Computed values

Crystal  Space group  Method  Result
Cu3AuF8  P-1  r2SCAN+U  largest spin moment within a sphere 0.80 μB
Sc6Si2Bi  Immm  r2SCAN meta-GGA  largest spin moment within a sphere 0.43 μB; best other order less best altermagnet -32 meV per magnetic atom
CrRh4Ge2  R-3m  r2SCAN meta-GGA  largest spin moment within a sphere 2.69 μB
La3BeTiS7  P63  r2SCAN meta-GGA  largest spin moment within a sphere 0.44 μB; best other order less best altermagnet -4.5 meV per magnetic atom
ordered Hf0.75Ti0.25Fe  P4/mmm  r2SCAN meta-GGA  largest spin moment within a sphere 1.05 μB
Bi3MnO7  Pm  r2SCAN+U  largest spin moment within a sphere 2.66 μB; best other order less best altermagnet -68 meV per magnetic atom
NiSnCl6  P-31c  r2SCAN+U+rVV10  largest spin moment within a sphere 1.67 μB
K3MgNp2O9  P3m1  r2SCAN+U  largest spin moment within a sphere 1.01 μB